According to WC, SbAsV2O8 [P1] has a calculated band-gap energy of 1.23 eV.